## NbK3Se4 (space group Pnma), Ba(K), 8d: 0.06, 0.55, 0.29
r²SCAN+rVV10 with HSE06 band edges results
remark: further charges may be stable
unpaired electrons (charge +1): 0.00
unpaired electrons (charge 0): 1

## CrLaGe3 (space group P6_3/mmc), Cr/Ge site exchange, charge: 0
DFT (r2SCAN) results
energy to exchange two nearby atoms: 2.64 eV

## HfZrO4 (space group P21), Al on Zr's site, in the growth that favours it most
r²SCAN with HSE06 band edges results
remark: further charges may be stable
formation energy with Fermi level at valence band top (charge +1): 1.45 eV
formation energy with Fermi level at valence band top (charge 0): 2.70 eV
formation energy with Fermi level at valence band top (charge -1): 3.79 eV

## CsCl-type CaPd (space group Pm-3m), (111) surface, ending in half a plane of Ca over Pd
DFT (r2SCAN) results
work function: 2.66 eV